First-principles data

r²SCAN gives Ga<sub>3</sub>Al<sub>2</sub>N<sub>2</sub>Sb<sub>3</sub> (#8) a density of states within about 0.2 eV of the Fermi energy of 0.103 states/eV per atom.
LDA gives Zn<sub>2</sub>PbTe<sub>4</sub> (#121) (in the Zn<sub>2</sub>GeTe<sub>4</sub> lattice) a density of states within about 0.2 eV of the Fermi energy of 0.325 states/eV per atom.
r²SCAN+SOC gives VRh<sub>8</sub> (#139) (P = 3 GPa) a density of states within about 0.2 eV of the Fermi energy of 1.010 states/eV per atom.
r²SCAN predicts that Hf<sub>2</sub>CN (#12) (P = 3 GPa) has a density of states within about 0.2 eV of the Fermi energy of 0.210 states/eV per atom.